Simulation summary

When the aqueous equilibrium [Ni(H2O)6]²⁺ + C2H4O7P2⁴⁻ ⇌ [Ni(C2H4O7P2)(H2O)4]²⁻ + 2 H2O (ligand, in any protonation state: 1-hydroxyethane-1,1-diphosphonate) is calculated with ωB97M-V/SMD//B3LYP-D4 with 12 explicit outer waters (remark: this method missed its lab check; the method's mean absolute error on like measurements is 1.8 log units), the binding constant expressed as log10 K at 25 °C is 12.8 and the standard molar Gibbs energy of reaction at 25 °C is -73.3 kJ/mol. When La3 N6 Ta2 (I4/mmm) (r2SCAN-relaxed structure) is calculated with r²SCAN+SOC, the mean Fermi velocity v_F is 5.86 ×10⁵ m/s. When the fcc Cu(111) / one sheet of graphene / hcp Ru(0001) junction (stack given bottom to top, 16:16:13 coincidence cells, strain up to 1.8%, sequential in-plane rotations 0° then 14° of the close-packed rows relative to the layer below, sheet referenced to its zigzag rows) is calculated with PBEsol + Landauer transport (remark: the same calculation in r2SCAN missed its lab check on sharp joins of pure metals; an idealized interface), the ASR (area-specific resistance) is 3.36 fΩ m², the mean reflection coefficient for electrons arriving from the bottom Cu layer is 78.4 %, the average probability that an electron coming from the upper Ru is reflected is 85.4 % and the Landauer conductance per unit area is 0.2437 ×10¹⁵ S/m². When splitting of Mo(CO)6* into co-products Mo(CO)5* and CO* on the (110) face of molybdenum is calculated with rev-vdW-DF2, the Mo-C separation at the saddle point for the dissociating bond is 2.73 Å, the magnitude of the imaginary vibrational wavenumber at the saddle point, slab kept rigid is 48 cm⁻¹, the net atomic Bader charges summed over the adsorbate in the transition state is -2.97 e and the change in forward activation energy on including zero-point energy is 0.00 eV. We ran PBE0-D3(BJ)//ωB97X-D3(BJ) on the gas-phase dissociative electron attachment e⁻ + GeH3(OMe) → GeH2(OMe) + H⁻ (remark: not checked against measurements) and found that its thermochemical onset at 0 K is 2.78 eV. When the point defect Mg_i in Si-I (+2 charge state, 1 × 10²⁰ defects per cm³, excluding phonon scattering by free carriers) is calculated with r²SCAN + T-matrix and Boltzmann transport (remark: this method missed its lab check on dopants that give free carriers), the κ_L (300 K, massless defect, IFC perturbation only) is 123 W/m-K. We ran HSE06 on r²SCAN geometries on a Ga atom (neighbours O at 1.87, 1.89 and 1.89 Å; H at 1.53 Å; nearest metal In at 3.00 Å; 1.53 Å from the defect) at interstitial H (charge -1; as H on metal; nearest metals Ga at 1.5 Å, In at 2.3 Å, In at 2.5 Å, In at 3.3 Å and Ga at 3.4 Å) in amorphous oxide of In and Ga in the atomic ratio 3:1 (remark: such values missed their lab check; a learned potential made the glass; usually not the lowest form at this charge; includes a lasting rearrangement of the glass) and found that its ⁷¹Ga quadrupolar coupling constant C_Q is -19.6 MHz and its EFG tensor asymmetry is 0.75. We ran ωB97M-V//ωB97X-D3(BJ) on the gas-phase dissociation FeO(OH)2⁻ → Fe(OH)2⁻ + O (remark: not checked against measurements; unsure, as CCSD(T) disagrees; the double hybrid and the other functionals disagree) and found that its dissociation energy at 0 K is 4.27 eV.